Calculated properties

[r2SCAN] LiB5CH5 (space group P-1, no. 2), window: 700 1400: Raman shift of the strongest line from 700 to 1400 cm⁻¹ = 782 cm^-1, differential Raman cross-section per unit volume of the most intense peak between 700 and 1400 cm⁻¹ = 81.8 10⁻⁹ per cm and steradian, total Raman scattering efficiency in the 700–1400 cm⁻¹ range (excluding LO modes) = 236.4 10⁻⁹ per cm and steradian, area of the dominant Raman band in the 700–1400 cm⁻¹ window normalised to the whole-spectrum area = 11 %, highest Γ-point phonon frequency without LO–TO splitting = 2661 cm^-1
[PBEsol] Zr(SO4)(SeO3) (space group P3), window: 700 1400: Raman shift of the strongest line from 700 to 1400 cm⁻¹ = 974 cm^-1, differential Raman cross-section per unit volume of the most intense peak between 700 and 1400 cm⁻¹ = 108.1 10⁻⁹ per cm and steradian, total Raman scattering efficiency in the 700–1400 cm⁻¹ range (excluding LO modes) = 190.7 10⁻⁹ per cm and steradian, area of the dominant Raman band in the 700–1400 cm⁻¹ window normalised to the whole-spectrum area = 16 %, highest Γ-point phonon frequency without LO–TO splitting = 1266 cm^-1
[PBEsol] Zr(SO4)2 (space group P-3m1), window: 700 1400: Raman shift of the strongest line from 700 to 1400 cm⁻¹ = 934 cm^-1, differential Raman cross-section per unit volume of the most intense peak between 700 and 1400 cm⁻¹ = 533.6 10⁻⁹ per cm and steradian, total Raman scattering efficiency in the 700–1400 cm⁻¹ range (excluding LO modes) = 621.3 10⁻⁹ per cm and steradian, area of the dominant Raman band in the 700–1400 cm⁻¹ window normalised to the whole-spectrum area = 62 %, highest Γ-point phonon frequency without LO–TO splitting = 1348 cm^-1
[r2SCAN] rooseveltite (BiAsO4), window: 700 1400: Raman shift of the strongest line from 700 to 1400 cm⁻¹ = 838 cm^-1, differential Raman cross-section per unit volume of the most intense peak between 700 and 1400 cm⁻¹ = 258.4 10⁻⁹ per cm and steradian, total Raman scattering efficiency in the 700–1400 cm⁻¹ range (excluding LO modes) = 482.4 10⁻⁹ per cm and steradian, area of the dominant Raman band in the 700–1400 cm⁻¹ window normalised to the whole-spectrum area = 18 %, highest Γ-point phonon frequency without LO–TO splitting = 845 cm^-1